Calculated properties

According to r²SCAN, O$_{2}$ as a molecular interstitial in an amorphous InGaZnO$_{4}$ model obtained by cooling at 3 K ps⁻¹ (charge -1, as a superoxide ion, with O bonded to Zn at 2.15 Å, and O bonded to Ga at 2.00 Å) (remark: a learned potential made the glass) has a O-O bond length of 1.342 Å, a highest harmonic wavenumber of the defect's atoms, with the host held of 1092 cm-1 and a mean Bader charge of that O of -0.43 e.